Task: estimate the HSE06 result for trigonal CdPb2S2Se (space group P3m1).
Answer: theoretical minimum direct band gap 1.155 eV

Q: What does optB86b-vdW give for orthorhombic Ni2CoFe (space group Pmm2) (under uniaxial strain of -1% in the [001] direction)?
A: The net magnetic moment μ is 1.34 Bohr magnetons per atom.